## GaP(001) 2×2 surface under H coverage, neutral Se atom on P's site, 1 H/dimer, cell area 1.18 nm²
HSE06-D3(BJ)//r²SCAN+rVV10 results
remark: r2SCAN+rVV10 missed its lab check; its electronic state is in doubt
segregation energy from the ninth atomic layer to the third atomic layer (negative if favourable): -0.20 eV
segregation energy from the ninth atomic layer to the fifth atomic layer (negative if favourable): -0.03 eV
segregation energy from the ninth atomic layer to the seventh atomic layer (negative if favourable): -0.04 eV